Calculated properties

Task: estimate the MACE-MPA-0 (machine-learned potential) result for hexagonal BaCa3Se4 [P63/mmc] (remark: without LO-TO splitting).
Answer: highest zone-center phonon 241 cm⁻¹

Q: What does LDA give for Ni2Te [Cmcm] (remark: without LO-TO splitting)?
A: The highest zone-center phonon is 286 cm⁻¹.

Task: estimate the LDA result for orthorhombic ZnCd2STe2 [C222].
Answer: volume 25.3 Å³ per atom

Q: What does CAM-B3LYP give for Sr3Ag2Mg2P4 [P-3m1] (-2% biaxial strain in the (10-10) plane)?
A: The volume is 22.9 Å³ per atom.

Q: What does PBEsol+U give for ScZn2SbO6 [R3]?
A: The electron effective mass is 0.32 electron masses.

Q: What does PBEsol give for CsRbSi2H4 [P1]?
A: The highest zone-centre vibration of the computed cell is 1876 cm⁻¹ and the energy of mixing from RbSiH2 and CsSiH2 in the C2 structure is 0.328 meV/atom.

Task: estimate the HSE06 result for trigonal Ga6N5As [P31m].
Answer: electron effective mass 0.17 electron masses

Task: estimate the LDA result for monoclinic NiGa2S4 [C2/m].
Answer: largest spin moment on one atom 0.917 μB